First-principles data

Q: What does MS-B86bl give for Ruddlesden–Popper Sr3V2O7 (I4/mmm) (at 3 GPa)?
A: The density of states within about 0.4 eV of the Fermi level is 0.324 states/eV per atom, the spin polarisation near the Fermi level is 89.02 % and the largest spin moment on one atom is 1.005 μB.

Task: estimate the MGGAC result for TiVO<sub>4</sub> (I4<sub>1</sub>md) (+1% axial strain in the [100] direction).
Answer: density of states within about 0.4 eV of the Fermi level 0.179 states/eV per atom, spin polarisation near the Fermi level 99.92 % and largest spin moment on one atom 1.100 μB